Calculated properties

single S_Si defect 3.2 Å beneath the Si-terminated Mo3Si(110) surface | RPBE on rescaled rev-vdW-DF2 geometries (remark: the same calculation in rev-vdW-DF2 missed its lab check on pure metals) | formation energy of substitutional S on the Si site relative to H2S(g) − H2(g) and Si(s) 2.81 eV
amorphous InGaZnO4 cooled from the melt at 270 K/ps, O atom (bonded to 2 Ga and 1 Zn; 3.56 Å from the defect) at interstitial H (charge -1; as a hydroxyl; nearest metals Ga at 2.4 Å, In at 2.5 Å, Zn at 2.5 Å, In at 2.8 Å and In at 2.8 Å) | r²SCAN (remark: such values missed their lab check; a learned potential made the glass; metals trap two of the electrons, and in HSE06 such forms are almost never as stable as charge +1; includes a lasting rearrangement of the glass) | oxygen-17 quadrupolar coupling C_Q 5.57 MHz | electric-field-gradient (EFG) asymmetry η 0.57
reaction Al(N(CH3)2)(Cp)* → Al(N(CH3)2)* + (Cp)* on Al-terminated γ-TiAl(110) | harmonic transition-state theory on RPBE//rev-vdW-DF2 | log₁₀ of the forward rate constant kf (s⁻¹) at 200 °C 6.6 | log₁₀ of the forward rate constant kf (s⁻¹) at 300 °C 7.9 | log₁₀ of the forward rate constant kf (s⁻¹) at 400 °C 8.7 | log10 kb (s⁻¹ per site, unit coverages) at 300 °C 12.3
non-crystalline In–Ga–Zn oxide with [In]:[Ga]:[Zn] = 1:3:6, O atom (bonded to 2 In and 2 Zn; 3.94 Å from the defect) at an O vacancy (charge 0; the missing O was bonded to 1 In and 2 Zn; nearest metals Zn at 1.6 Å, Zn at 1.7 Å, In at 1.9 Å, Zn at 3.0 Å and Zn at 3.0 Å) | LAK on r2SCAN geometries (remark: such values missed their lab check; a learned potential made the glass) | oxygen-17 quadrupolar coupling C_Q 2.06 MHz
cubic Rh (elemental rhodium) in Fm-3m, N_{i} defect | RPBE + defect scattering theory | dilute-limit defect resistivity per at.% 2.26 μΩ cm per at.%
additional rhenium atom in the amorphous W2N matrix, atom relaxed after insertion at the largest voids, unweighted mean over sites | PBEsol on r2SCAN geometries (remark: the same calculation in r2SCAN missed its lab check; a learned potential made the glass; the glass settled further at some sites; single hops understate the barrier to diffusion) | lowest hopping barrier (single jump) 1.82 eV | saddle-point solution energy of the lowest-barrier hop vs. bulk Re 2.56 eV
Ni_Al at the asymmetric Σ75 (3 -4 0)/(2 -11 10) GB (θ = 52.2°) in CsCl-structured NiAl, 3.25 antisites per square nanometer, most stable of the structures examined | RPBE (remark: not checked against measurements; may depend on the cell's size) | total segregation energy divided by the number of antisite atoms (from substitutional sites in bulk NiAl, negative if bound) -0.61 eV
Ge(GeH3)2F-H(aq), bond at the dash intact, prior to any attack | ωB97M-V/SMD//B3LYP-D4 | Ge–H(leaving group) Wiberg bond index 0.94 | intrinsic atomic orbital partial charge on the central germanium atom 0.63 e | IAO atomic charge on the departing H atom -0.09 e | highest occupied molecular orbital (HOMO) energy -9.342 eV | orbital energy of the possibly diffuse LUMO 1.012 eV